Calculated properties

DD-RSH-CAM run on zinc blende cadmium(II) telluride (space group F-43m), Mo incorporated on the Cd sublattice (MoCd) finished: distance between Mo and its nearest neighbor Te in the -1 charge state = 2.80 angstrom, distance of the Mo atom from the lattice site, charge -1 = 0.05 angstrom